Task: estimate the PBEsol+DMFT result for CsCl-type rhodium aluminide (+2% strain along the [110] axis, no transverse cell relaxation).
Answer: calculated electronic band gap 0.00 eV

Task: estimate the HSE result for RhS2Te (C2/m) ((001) in-plane biaxial strain of +0.8%).
Answer: average DOS within approximately ±0.2 eV of the Fermi level 0.253 states/eV per atom and mean magnitude of the group velocity on the Fermi surface 7.034 10⁵ m/s

Q: What does GGA-PBEsol give for yttrium zirconium oxide (YZr4O9) (P1) (at 2.5 GPa)?
A: The calculated electronic band gap is 0.00 eV.

Task: estimate the PET-OMat-S (machine-learned potential) result for intermetallic CaZnAuAl (Cmc21).
Answer: Hill shear modulus 26.41 GPa, modulus of elasticity (Hill average) 69.68 GPa, Hill-averaged Poisson ratio 0.319, polycrystalline longitudinal sound velocity 3.829 km/s, vt (polycrystal) 1.973 km/s and ΘD (elastic) 241.7 K

Task: estimate the GGA-PBEsol result for CNTaTi (P-6m2).
Answer: V/N 10.5 Å³ per atom

Q: What does HSE give for ordered Sc0.5In0.5N (P2/m)?
A: The calculated direct band gap is 2.769 eV and the orientationally averaged effective hole mass (harmonic average) is 0.591 m_0.

Task: estimate the HSE result for hafnium diselenide (R-3m) (fixed TiSe2 cell).
Answer: average DOS within approximately ±0.2 eV of the Fermi level 0.050 states/eV per atom

Task: estimate the PET-OMat-S (machine-learned potential) result for nickel aluminum oxide (NiAlO3) (R-3) (remark: without LO-TO splitting).
Answer: highest phonon wavenumber at q = 0 (without LO–TO splitting) 640 cm^-1